Computed values

Q: What does MACE-MPA-0 (machine-learned potential) give for La2FeAlO6 [C2/m]?
A: The compression modulus is 162 GPa.

Q: What does DFT (LDA) give for Li8HfO6 [R-3]?
A: The volume per atom is 8.5 Å³ per atom.